DFT results

## Mo-Co compound MoCo₃ (space group Pm3̄m, no. 221)
DFT-PBEsol results
density of states within about 0.2 eV of the Fermi level: 0.865 states/eV per atom
mean Fermi velocity: 2.388 10⁵ m/s
spin polarisation near the Fermi level: -2.42 %
largest spin moment on one atom: 0.207 μB

## rhenium antimonide ReSb₄ (space group P1̄, no. 2), (010) slab, 19.4 Å film
optB88-vdW results
density of states within about 0.2 eV of the Fermi level: 0.428 states/eV per atom

## B2 RhAl (space group Pm-3m), (110) surface, 6.4 Å film
DFT (LDA) results
density of states within about 0.2 eV of the Fermi level: 0.504 states/eV per atom

## Ni₂GeSi (space group P2₁, no. 4), (100) slab, 9.2 Å film
DFT (LDA) results
density of states within about 0.2 eV of the Fermi level: 0.392 states/eV per atom

## titanium niobium germanide TiNbGe₂ (space group Cmmm, no. 65)
DFT-PBE results
density of states within about 0.2 eV of the Fermi level: 0.573 states/eV per atom

## WCTe (space group Cmc2₁, no. 36), 2D form, 2 layers
DFT (LDA) results
density of states within about 0.2 eV of the Fermi level: 0.460 states/eV per atom

## fcc metallic silver, (111) slab, 4.8 Å film
DFT-PBEsol results
density of states within about 0.2 eV of the Fermi level: 0.308 states/eV per atom

## Hf₂ZrCN₂ (space group P3̄m1, no. 164), (101̄0) slab, 11.2 Å film
DFT-PBEsol results
density of states within about 0.2 eV of the Fermi level: 0.283 states/eV per atom

## rock-salt TiN (space group Fm-3m)
DFT (LDA) results
density of states within about 0.2 eV of the Fermi level: 0.406 states/eV per atom
mean Fermi velocity: 7.252 10⁵ m/s

## Y3Ag2 (space group P4/mbm), (100) surface, 12.5 Å film
DFT-PBE results
density of states within about 0.2 eV of the Fermi level: 1.162 states/eV per atom

## MnP-type palladium monosilicide (space group Pnma, no. 62)
DFT (r2SCAN) results
density of states within about 0.2 eV of the Fermi level: 0.220 states/eV per atom

## indium sesquitelluride (space group R3̄m, no. 166), 2D form, 1 layer
LDA (VWN)+SOC results
density of states within about 0.2 eV of the Fermi level: 0.438 states/eV per atom